First-principles data

Compound & Symmetry & Case & Theory & Result \\
\hline
rhombohedral VGe₂Sb & #160 & - & GGA-PBEsol & a-axis length 3.633 Å; cell length c 20.10 Å; density 6.894 g/cc; average nearest-neighbor distance 2.571 Å; shortest interatomic distance d_min 2.519 Å \\
Cd2HgZn2Te5 & Cm & - & MACE-MPA-0 (machine-learned potential) & E_form -0.42 eV atom⁻¹ \\
B1 zirconium(IV) carbide & - & phosphorus substitutional on carbon (PC), 1 out of 16 & GGA-PBEsol & average DOS within approximately ±0.4 eV of the Fermi level 0.176 states/eV per atom \\
tetragonal Ti₂NbN₃(110) surface & #139 & thickness t = 4.3 Å & GGA-PBEsol & average DOS within approximately ±0.2 eV of the Fermi level 0.643 states/eV per atom \\